Computed values

| formula | space group | system | method | remark | vacuum work function [eV] |
|---|---|---|---|---|---|
| Ca$_2$Mg$_3$Y(110) surface | #123 | 10.8 Å thick film | DFT (PBEsol) | - | 3.31 |
| NbW4S5Se5 | - | Bi substituting for Se (site 1 of 5) in a sheet, 1 in 10 | DFT (PBEsol) | doubtful | 5.00 |
| Ti$_3$Rh(001) surface | #63 | 4.4 Å thick film | r2SCAN meta-GGA | - | 4.03 |
| YPd$_2$Sn(10$\bar{1}$0) surface | #194 | 3.9 Å thick film | DFT (PBEsol) | - | 3.70 |
| Sc2RuZn2 | I4/mmm | (101) surface, 9.4 Å film | HSE06 hybrid DFT | - | 3.27 |
| Nb$_5$Sn(100) surface | #65 | 4.6 Å thick film | r²SCAN+SOC | - | 4.46 |
| RuCuGa$_2$(110) surface | #123 | 4.4 Å thick film | r2SCAN meta-GGA | - | 4.68 |
| MnTa$_2$S$_6$ | #12 | sheet, 1L nanosheet | SOGGA | - | 5.38 |
| Cu4As | I4/m | (110) surface, 8.2 Å film | r2SCAN meta-GGA | - | 5.17 |
| CoCu$_2$Al(010) surface | #12 | 4.0 Å thick film | r2SCAN meta-GGA | - | 4.27 |
| Cu$_8$In(100) surface | #139 | 11.6 Å thick film | BEEF-vdW | - | 4.58 |
| Ta4Mo | I4/m | (100) surface, 18.2 Å film | r²SCAN+D3(BJ) | - | 4.02 |
| CaCd$_2$(10$\bar{1}$0) surface | #194 | 15.4 Å thick film | HSE06 hybrid DFT | - | 3.18 |
| Zr3Fe2Cu | - | (110) film, about 9 Å thick, with Ag for the outermost Cu | HSE06 hybrid DFT | - | 4.13 |
| TiNb(110) surface | #123 | 9.7 Å thick film | r2SCAN meta-GGA | - | 4.67 |
| Zr$_4$NbN$_4$(100) surface | #87 | 3.5 Å thick film | vdW-DF3-opt1 | - | 3.16 |
| LaCo$_2$Zn$_5$ | - | (010) film, ≈7-Å-thick layer, indices in the ordered crystal's lattice basis | HSE06 hybrid DFT | doubtful | 3.91 |
| triiron aluminide | - | (10-10) film, t$_{film}$ ≈ 9 Å, surface ∥ parent {10-10}_hex | DFT (PBEsol) | - | 4.65 |
| NbNi$_2$Zn$_3$(110) surface | #123 | 8.1 Å thick film | r2SCAN meta-GGA | - | 4.50 |
| Sc2Fe2CSn2 | C2/m | (010) surface, 6.7 Å film | HSE06 hybrid DFT | - | 3.94 |
| MgZrPd$_2$(110) surface | #225 | 11.4 Å thick film | r2SCAN meta-GGA | - | 3.88 |
| Mg$_2$Ga(10$\bar{1}$0) surface | #189 | 9.4 Å thick film | PBEsol+D3(BJ) | - | 3.41 |
| Mg$_2$FeGa$_3$(010) surface | #63 | 8.5 Å thick film | optPBE-vdW | - | 3.96 |
| Ca$_3$Mg$_2$Ag(110) surface | #123 | 10.5 Å thick film | DFT (PBEsol) | - | 3.00 |
| AuCu$_4$(010) surface | #71 | 7.1 Å thick film | DFT (PBEsol) | - | 4.62 |
| MgPd$_8$(100) surface | #139 | 16.5 Å thick film | r²SCAN+SOC | - | 4.63 |
| yttrium disilicide | - | (10-11) film, approximately 8 Å thick, with Ga on the outermost Si sites | r2SCAN meta-GGA | - | 4.14 |
| CoNi$_2$Sn$_4$(110) surface | #12 | 3.8 Å thick film | HSE06 hybrid DFT | doubtful | 4.52 |
| TiCo$_2$P$_2$(11$\bar{2}$0) surface | #164 | 3.6 Å thick film | DFT (PBEsol) | - | 4.70 |
| TiAg$_4$(100) surface | #87 | 16.1 Å thick film | r²SCAN+SOC | - | 4.34 |
| ScZrNi$_2$(110) surface | #225 | 8.9 Å thick film | optB86b-vdW | - | 3.69 |
| ScHfRhZn(110) surface | #99 | 9.1 Å thick film | DFT (PBEsol) | - | 3.93 |